Simulation summary

With DFT (PBEsol), we obtain for antisite disorder in CoAl (space group Pm-3m) (long-range order parameter 0.51, where 1 is ordered and 0 random, begun with parallel moments) (remark: a cell changed shape, which a film might not allow) a typical Al–Al nearest-neighbor distance of 2.57 Å, a typical distance d(Al–Co) to the closest Co atom of 2.38 Å and a typical Co–Co nearest-neighbor distance of 2.47 Å.